In3Sb5O12 (I-43m) by r2SCAN meta-GGA -> nearest neighbours (Sb–O) 1.99 Å, nearest neighbours (In–O) 2.16 Å
CeNiRhSi2 (P4/nmm) by r2SCAN meta-GGA -> nearest neighbours (Ni–Si) 2.34 Å, nearest neighbours (Rh–Si) 2.42 Å, nearest neighbours (Ce–Si) 3.08 Å
FeTa3(PO4)6 (R3) by r2SCAN+U -> other spins edge below the valence band top 0.02 eV, other spins edge above the conduction band bottom 0.86 eV
OPY (Pnma, No. 62) by r2SCAN meta-GGA -> elastic constant (C11) 320 GPa, elastic constant (C12) 50.6 GPa, elastic constant (C13) 52.2 GPa, elastic constant (C22) 307 GPa, elastic constant (C23) 49.2 GPa, elastic constant (C33) 269 GPa